At the PBEsol level, Sc$_{3}$Ag$_{2}$Zn in P4/mmm, no. 123 shows a lowest optical phonon at the zone centre (negative if imaginary) of 80.38 cm⁻¹. According to HSE06, LuScV$_{2}$O$_{8}$ in I-4m2, no. 119 has a lowest optical phonon at the zone centre (negative if imaginary) of 109.1 cm⁻¹. According to PET-MAD-S 1.6 (machine-learned potential), GaAl$_{4}$P$_{2}$As$_{3}$ in Imm2, no. 44 has a bulk modulus of 71 GPa. According to HSE06, Y$_{4}$GaN$_{5}$ in Immm, no. 71 (on the lattice of Sc4GaN5) has a mean distance to the nearest neighbour of 2.177 Å and a mean distance from the Y site to its 6 nearest neighbours of 2.243 Å. At the HSE06 level, Ti2PtNiGe2 in R3m (+2% uniaxial strain along [0001], other dimensions held) shows a theoretical band gap of 1.05 eV. At the SCAN level, Ti4O in Pm-3m shows a density of states within about 0.4 eV of the Fermi level of 0.793 states/eV per atom. According to PBEsol, ScSeF in Cmcm has a static dielectric constant of 19.2. At the PBEsol level, CePt5 in P6/mmm shows a spin polarisation near the Fermi level of 43.61 % and a largest spin moment on one atom of 0.391 μB. According to revM11, La$_{2}$NbAsO$_{8}$ in I-4m2, no. 119 (+2% biaxial strain in the (100) plane, other dimensions held) has a theoretical band gap of 11.42 eV. At the r2SCAN level, Au$_{2}$SrSnCl$_{6}$ in R-3, no. 148 shows a formation energy of -1.16 eV/atom. At the GAM level, LaTiNi$_{2}$ in Amm2, no. 38 (on the lattice of LaScNi2) shows a mean Fermi velocity of 1.672 10⁵ m/s. At the PBEsol+SOC level, MnCoNi$_{10}$ in C2/m, no. 12 shows a net magnetic moment of 0.92 μB/atom. According to rVV10, Sn$_{2}$Te$_{3}$ in R-3m, no. 166 has a volume of 33.3 Å³/atom. According to OFR2, TaRh$_{2}$Al in P4/mmm, no. 123 has a theoretical band gap of 0.00 eV. According to N12, Hg$_{2}$SSe in I-42d, no. 122 has a volume of 27.6 Å³/atom. According to r2SCAN, AlBN$_{2}$ in Pmc2$_{1}$, no. 26 (+1% biaxial strain in the (001) plane) has an energy relative to the unstrained cell of 2.633 meV/atom and a mean in-plane stress, positive in tension of 5.694 GPa.